Simulation summary

Ca3Ir2Ge4 (C2/m), (010) surface, 8.6 Å film
functional: r2SCAN+SOC
density of states within about 0.2 eV of the Fermi energy: 0.385 states/eV per atom